Computed values

optB88-vdW//r2SCAN+rVV10 predicts that the reaction Co(CO)3(NO) → Co(CO)2(NO)* + CO* at a full inhibitor layer of (dimethylamino)trimethylsilane (bound by SiMe3(NMe2) → SiC5H14N* + ½ H2; 1.9 per nm²) on bare Ru(0001) (1.57 nm² cell) (remark: not checked against measurements; the inhibitors move aside, over an unknown barrier) has a reaction energy (from the separated reactants to the adsorbed products) of -3.07 eV.
transition-state theory on r2SCAN+rVV10 gives HfCl4 adsorbed on a full inhibitor layer of (dimethylamino)dimethyl(octyl)silane (bound by SiMe2(nOct)(NMe2) + H* → SiC10H23* + C2H7N; 2.8 per nm²) on amorphous SiO2 with 4.1 OH per nm² (1.45 nm² cell, gas at 10 Pa) (remark: not checked against measurements; one patch of a glass that a learned potential made; the slab has a lower form; with estimated vibrations) a log10 of the equilibrium fractional coverage by the intact molecule, ignoring reactions (250 °C) of -7.1.
transition-state theory on HSE06-D3(BJ)//r2SCAN+rVV10 gives the reaction Ru(EtCp)2 → C14H17Ru* + H* (by C-H scission, and then H2O leaves to the gas; Ru(EtCp)2 = bis(ethylcyclopentadienyl)ruthenium) at a full inhibitor layer of 3-hexyne (bound by hexyne + H* → C6H11*; 2.8 per nm²), less one molecule per cell, on Cu2O(100) with a bridging OH density of 5.6 nm⁻², as a model of the native oxide on Cu (A = 1.43 nm², P = 10 Pa) (remark: not checked against measurements; with estimated vibrations) a log10 of the net rate per site in s⁻¹, ignoring competing reactions (150 °C) of -5.1, a log10 of the net rate per site in s⁻¹, ignoring competing reactions (250 °C) of -4.1 and a log10 of the net rate per site in s⁻¹, ignoring competing reactions (350 °C) of -3.5.
transition-state theory on optB88-vdW//r2SCAN+rVV10 predicts that the reaction C2H5O* → C2H4O + H* at a full inhibitor layer of ethanol (bound by EtOH + OH* → C2H5O* + H2O; 5.7 per nm²) on (0001) surface of wurtzite CoO bearing 5.7 bridging OH groups per square nanometre, representing cobalt native oxide (A = 1.40 nm² per cell) (remark: r2SCAN+rVV10 missed its lab check on layers' densities and losses; this method nearly closes the oxide's gap; with estimated vibrations) has a Arrhenius activation energy of desorption of the gaseous product (250 °C) of 0.73 eV and a log10 of the rate constant of desorption of the gaseous product in s⁻¹ (250 °C) of 9.9.
r2SCAN+rVV10 gives bis(acetylacetonato)dioxomolybdenum adsorbed on a full inhibitor layer of (dimethylamino)trimethylsilane (bound by SiMe3(NMe2) → SiC5H14N* + ½ H2; 2.0 per nm²) on bare Mo(110) (1.54 nm² cell) (remark: the inhibitors move aside, over an unknown barrier) a shortest distance from the molecule's Mo to the surface's Mo of 2.47 Å.
transition-state theory on optB88-vdW//r2SCAN+rVV10 predicts that the reaction AlMe2(OiPr) → AlMe(OiPr)* + Me* (AlMe2(OiPr) = isopropoxodimethylaluminium) at a full inhibitor layer of acetylacetone (enol) (bound by Hacac → C5H7O2* + ½ H2; 2.7 per nm²) on Cu(111) (clean surface) (A = 1.48 nm², P = 10 Pa) (remark: not checked against measurements; from a constrained structure, not a true saddle; the inhibitors move aside, over an unknown barrier; the top may be a constrained point on the way into the layer; with estimated vibrations) has a log10 of the rate constant of the reaction from the adsorbed state in s⁻¹ (250 °C) of 0.0.
rev-vdW-DF2//r2SCAN+rVV10 predicts that MoCl5 adsorbed on a full inhibitor layer of pentanenitrile (bound by BuCN → C5H8N* + ½ H2; 2.8 per nm²) on bare TiN(100) slab (A = 1.78 nm² per cell) (remark: not checked against measurements) has a molecular adsorption energy (negative if bound) of -2.89 eV.
transition-state theory on rev-vdW-DF2//r2SCAN+rVV10 predicts that the reaction O-H* + MoO2Br2 → O-MoO2Br* + HBr on disordered RuO2 on Ru(0001) with an OH density of 3.8 nm⁻² (ruthenium native-oxide model) (A = 1.57 nm², P = 10 Pa) (remark: this method missed its lab check on sticking probabilities; its electronic state is in doubt; one patch of a glass that a learned potential made; the product isn't quite the equation's) has a log10 of the reverse rate constant in s⁻¹ (250 °C) of 12.2.
rev-vdW-DF2//r2SCAN+rVV10 gives the reaction [C4H9O3P]H* + MoO2Cl2 → [C4H9O3P]MoOCl2(OH)* at a full inhibitor layer of butylphosphonic acid (bound by BuPO3H2 → PC4H10O3* + ½ H2; 5.4 per nm²), less one molecule per cell, on Co(0001) (clean surface) (A = 1.47 nm² per cell) (remark: not checked against measurements; the top may be a constrained point on the way into the layer) a transition-state energy (relative to the separated reactants) of 0.24 eV.
optB88-vdW//r2SCAN+rVV10 predicts that the reaction Hf(NMe2)4 → C8H23HfN4* + H* (by C-H scission; Hf(NMe2)4 = tetrakis(dimethylamido)hafnium) at a full inhibitor layer of tris(dimethylamino)(methyl)silane (bound by SiMe(NMe2)3 → SiC5H15N2* + C2H6N*; 1.3 per nm²) on W(110) (clean surface) (A = 1.48 nm² per cell) (remark: not checked against measurements; an unconfirmed saddle; the inhibitors move aside, over an unknown barrier) has a transition-state energy (relative to the separated reactants) of 0.86 eV, an activation barrier (from the adsorbed state) of 1.94 eV and a shift of the transition-state energy by the inhibitor (inhibited less uninhibited surface, each at its best site) of 3.79 eV.
r2SCAN+rVV10 gives the reaction O-H* + HfCl4 → O-HfCl3* + HCl at a full inhibitor layer of methanethiol (bound by MeSH + OH* → CH3S* + H2O; 3.3 per nm²), less one molecule per cell, on amorphous HfO2 with 6.7 OH per nm² (1.19 nm² cell) (remark: not checked against measurements; from a constrained structure, not a true saddle; one patch of a glass that a learned potential made) a transition-state energy (relative to the separated reactants) of -0.63 eV and a shift of the transition-state energy by the inhibitor (inhibited less uninhibited surface, each at its best site) of 1.02 eV.
r2SCAN+rVV10 predicts that the reaction [C4H9O3P]H* + MoCl5 → [C4H9O3P]MoCl4* + HCl at a full inhibitor layer of butylphosphonic acid (bound by BuPO3H2 → PC4H10O3* + ½ H2; 5.2 per nm²) on uncovered cubic TaN(100) in a distorted form (A = 1.54 nm² per cell) (remark: the ideal slab's distortion is peculiar to this cell) has a Bader charge of the reacting O atom at the transition state of -1.52 e, a Bader charge of the reacting H atom at the transition state of 0.40 e, a Bader charge of the reacting Mo atom at the transition state of 1.79 e and a Bader charge of the reacting Cl atom at the transition state of -0.35 e.
transition-state theory on HSE06-D3(BJ)//r2SCAN+rVV10 (no better than guessing on published processes) gives the initial uptake of Mo(CO)6 with no inhibitor on Ge(100)-(2×1):H with one H per dimer atom versus amorphous SiO2 with 4.1 OH nm⁻² (at 10 Pa precursor) (remark: r2SCAN+rVV10 missed its lab check on sticking probabilities; first steps on ideal surfaces, not a film's selectivity; one patch of a glass that a learned potential made; the slab has a lower form; this approach missed its lab check on selectivity) a log10 of the uptake rate on H-terminated Ge over that on SiO2 (150 °C) of -4.3, a log10 of the uptake rate on H-terminated Ge over that on SiO2 (250 °C) of -3.2 and a log10 of the uptake rate on H-terminated Ge over that on SiO2 (350 °C) of -2.5.
transition-state theory on r2SCAN+rVV10 gives the reaction Si-H* + MoF6 → Si-F* + MoHF5 on H-terminated 4H-SiC(0001) (one H per surface Si atom) (A = 0.98 nm², P = 10 Pa) (remark: this method missed its lab check on sticking probabilities; on the hexagonally stacked one of this polytype's two terraces) a log10 of the reverse rate constant in s⁻¹ (250 °C) of -2.3 and a log10 of the reaction probability per collision (250 °C) of -15.0.
transition-state theory on r2SCAN+rVV10 predicts that the reaction HfCl4 → HfCl3* + Cl* at a full inhibitor layer of butanethiol (bound by BuSH → C4H9S* + H*; 3.6 per nm²), less one molecule per cell, on clean CoSi2(111) terminated by a Si-Co-Si trilayer (A = 1.10 nm², P = 10 Pa) (remark: not checked against measurements; from a constrained structure, not a true saddle; the top may be a constrained point on the way into the layer; with estimated vibrations) has a Arrhenius activation energy of the reaction from the adsorbed state (250 °C) of 0.19 eV, a log10 of the prefactor of the reaction from the adsorbed state in s⁻¹ (250 °C) of 13.0, a log10 of the rate constant of the reaction from the adsorbed state in s⁻¹ (250 °C) of 11.2, a log10 of the reverse rate constant in s⁻¹ (250 °C) of 8.5 and a log10 of the forward rate per site in s⁻¹, ignoring the reverse reaction (250 °C) of 3.8.
ωB97M-V//r2SCAN+rVV10 predicts that the reaction N-[C6H12BO2]* + Hf(NMe2)4 → N-Hf(NMe2)3* + [C6H12BO2]NMe2 (Hf(NMe2)4 = tetrakis(dimethylamido)hafnium) at a full inhibitor layer of pinacolborane (bound by HBpin + H* → BC6H12O2* + H2; 1.7 per nm²), less one molecule per cell, on amorphous Si3N4 film surface with NH2 and NH site densities of 4.3 and 4.3 nm⁻², respectively (A = 1.16 nm² per cell) (remark: not checked against measurements; crowded by its periodic images; its edge-sharing tetrahedra may be unusually reactive; one patch of a glass that a learned potential made; the slab has a lower form) has an activation barrier (from the adsorbed state) of 2.37 eV.
r2SCAN+rVV10 predicts that the reaction Si-H* + Si3H8 → Si-SiH2(SiH3)* + SiH4 on Si(110) at 1 ML H coverage (one H on every top-layer Si) (A = 1.25 nm² per cell) has a length of the new Si-Si bond in the product of 2.37 Å.
transition-state theory on r2SCAN+rVV10 predicts that the reaction [C2H5O]* + MoF6 → F* + [C2H5O]MoF5 at a full inhibitor layer of ethanol (bound by EtOH + OH* → C2H5O* + H2O; 5.4 per nm²) on amorphous Al2O3 with 7.2 OH per nm² (1.11 nm² cell, gas at 10 Pa) (remark: not checked against measurements; a higher saddle may lie on the way; from a constrained structure, not a true saddle; one patch of a glass that a learned potential made; the slab has a lower form; with estimated vibrations) has a log10 of the net rate per site in s⁻¹, ignoring competing reactions (400 °C) of 1.9.